Task: estimate the r2SCAN+rVV10 on r2SCAN geometries result for (0001) cleavage with H occupying interstitial sites on the fracture plane in SiC (space group P63mc) (4H stacking, 1 H per primitive (1×1) surface cell (12.2 per nm²), neutral supercell, separated between atomic planes initially 1.89 Å apart, one half ending in Si and the other in C) (remark: not checked against measurements; the guests by themselves already part the crystal).
Answer: peak traction (in rigid separation, estimated at r2SCAN's peak opening) 1.33 GPa and relative change in the peak traction (from the pure crystal's, estimated at r2SCAN's peak opening) -97.7 %